DFT results

| Formula | Symmetry | Case | Method | Remark | Result |
|---|---|---|---|---|---|
| HfZr$_3$Co$_4$Ni$_4$In$_4$ | No. 215 | - | BEEF-vdW | - | net moment 0.28 μB per atom |
| CoNi7 | P-6m2 | Fe substituting for Ni (site 1 of 3), 1 in 21 | DFT (PBEsol) | - | density of states within about 0.4 eV of the Fermi level 1.370 states/eV per atom; spin polarisation near the Fermi level -69.54 %; net spin moment of the cell 21 μB; largest spin moment on one atom 2.763 μB |
| cobalt monosilicide | No. 14 | (010) surface, 8.7-Å-thick slab | WC | doubtful: it includes the strain energy of another functional's geometry | surface energy 2.41 J/m² |
| Ba$_2$V$_5$O$_9$ | No. 123 | $\mathrm{P_{O}}$ (site 4 of 4), sublattice concentration 1/18 | DFT (r2SCAN) | - | density of states within about 0.4 eV of the Fermi level 0.380 states/eV per atom |
| MgCd$_2$Zn$_4$S$_7$ | No. 8 | neutral $\mathrm{V_{S}}$ (site 1 of 7), periodic cell with 28 atoms | hybrid DFT (HSE06) | - | calculated widest gap near the Fermi level 2.334 eV; calculated gap between filled and empty levels 2.334 eV |
| Mo3WS4Se4 | Pm | - | GFN1-xTB (tight binding) | doubtful: it includes the strain energy of another functional's geometry | energy of mixing from WSSe and MoSSe in the Pnnm structure -25.63 meV/atom |
| RbLiO | No. 62 | (010) surface, 8.7-Å-thick slab | EV93 | - | calculated smallest direct gap 0.963 eV |
| In$_2$GeSTe$_2$ | No. 156 | neutral $\mathrm{V_{Te}}$ (next to 6 In), periodic cell with 24 atoms | hybrid DFT (HSE06) | - | density of states within about 0.4 eV of the Fermi level 0.238 states/eV per atom |
| MgZn$_5$SeTe$_5$ | No. 1 | $\mathrm{Bi_{Zn}}$ (site 1 of 5), sublattice concentration 1/10 | optPBE-vdW | doubtful: it includes the strain energy of another functional's geometry | substitution energy 2.03 eV |
| LuSeO3F | P21/m | (010) surface, 10.3 Å film | r2SCAN+D4 | doubtful: it includes the strain energy of another functional's geometry | surface energy 0.61 J/m² |
| CsLi$_2$Sb | No. 59 | (100) surface, 19.1-Å-thick slab | r2SCAN+SOC | - | ionization potential 3.42 eV |
| Ti$_2$MnIr$_2$NiAl$_2$ | No. 115 | - | hybrid DFT (HSE06) | - | density of states within about 0.4 eV of the Fermi level 0.245 states/eV per atom |
| MgLa$_2$Al | No. 225 | (110) surface, 8.1-Å-thick slab | r2SCAN+SOC | doubtful | density of states within about 0.2 eV of the Fermi level 0.892 states/eV per atom |
| WNi3 | I4/mmm | (100) surface, 7.1 Å film | optB86b-vdW | - | work function 5.11 eV |
| 2H-MoSe2 | P63/mmc | Y substituting for Mo, 1 in 8 | HSE06+D3(BJ) | doubtful: it includes the strain energy of another functional's geometry | substitution energy 0.77 eV |
| ZrVSnSe6 | Cm | sheet, 2 layers | DFT-LDA | doubtful | spin polarisation near the Fermi level 52.87 % |
| In$_2$AsSb | No. 129 | (100) surface, 5.7-Å-thick slab | mBEEF | doubtful | density of states within about 0.2 eV of the Fermi level 0.414 states/eV per atom |
| LaIn2Sn | P4/mmm | Cd substituting for In, 1 in 16 | hybrid DFT (HSE06) | - | density of states within about 0.4 eV of the Fermi level 0.423 states/eV per atom |
| AuNiBi$_2$ | No. 164 | (10-10) surface, 3.8-Å-thick slab | vdW-DF3-opt1 | - | calculated band gap 0.00 eV |
| SrMgPdZn | No. 160 | - | DFT (r2SCAN) | - | density of states within about 0.4 eV of the Fermi level 0.473 states/eV per atom |
| ScAu$_2$Al | No. 225 | (110) surface, 6.9-Å-thick slab | vdW-DF-cx | doubtful | density of states within about 0.2 eV of the Fermi level 0.542 states/eV per atom |
| BeZnTe2 | Cm | - | PET-MAD-S 1.6 (machine-learned potential) | - | volume 25.6 Å³ per atom |
| MgRhZn | - | (001) film, about 14 Å thick (on the ordered crystal's own axes), with Ag for the outermost Mg | DFT (r2SCAN) | - | work function 4.83 eV |
| AuGa$_2$ | No. 139 | $\mathrm{Sn_{Ga}}$, -1% biaxial strain in the (001) plane, 1/16 doping | DFT (PBEsol) | - | substitution energy 0.28 eV |